DFT results

cubic perovskite cesium cadmium fluoride (Pm3̄m)
functional: evGW0@r²SCAN
calculated bandgap: 6.73 eV

scheelite-type NaO₄I, (001)-plane biaxial strain: +0.5%
functional: PBEsol
calculated bandgap: 1.82 eV

Hf₂ZnSnO₆ (R3)
functional: HSE06
calculated bandgap: 3.91 eV

YAgSe2 (C2/m)
functional: LDA
calculated bandgap: 1.59 eV